{"formula": "otherwise H-covered Si(001)-2×1, with its top two layers of Ge", "case": "reaction Cl* + H* → HCl(g) (recombinative desorption) at neighbouring atoms of two dimers in one row (Ge-Cl and Ge-H), 2.36 nm² cell", "xc": "r2SCAN+rVV10", "remark": "the saddle may be that of another motion", "transition-state interatomic distance of the Cl–H bond made in the reaction [Å]": 1.29, "transition-state interatomic distance of the Ge–H bond broken in the reaction [Å]": 4.01, "transition-state interatomic distance of the Ge–Cl bond broken in the reaction [Å]": 2.83, "lower limit of the transition-state imaginary frequency [cm⁻¹]": 159}
{"formula": "otherwise H-covered Ge(001)-2×1, strained by −3.0% in its plane", "case": "reaction Cl* + H* → HCl(g) (recombinative desorption) at neighbouring atoms of two dimers in one row (Ge-Cl and Ge-H), 2.41 nm² cell", "xc": "r2SCAN+rVV10", "remark": "the saddle may be that of another motion", "transition-state interatomic distance of the Cl–H bond made in the reaction [Å]": 1.29, "transition-state interatomic distance of the Ge–H bond broken in the reaction [Å]": 4.10, "transition-state interatomic distance of the Ge–Cl bond broken in the reaction [Å]": 2.86, "lower limit of the transition-state imaginary frequency [cm⁻¹]": 134}
{"formula": "otherwise clean Si(001)-2×1, with one Sn atom just under the site", "case": "reaction Cl* + H* → HCl(g) (recombinative desorption) at the two atoms of one dimer (Si-Cl and Si-H), 2.36 nm² cell", "xc": "r2SCAN+rVV10", "remark": "the saddle may be that of another motion", "transition-state interatomic distance of the Cl–H bond made in the reaction [Å]": 1.29, "transition-state interatomic distance of the Si–H bond broken in the reaction [Å]": 3.55, "transition-state interatomic distance of the Si–Cl bond broken in the reaction [Å]": 2.74, "lower limit of the transition-state imaginary frequency [cm⁻¹]": 121}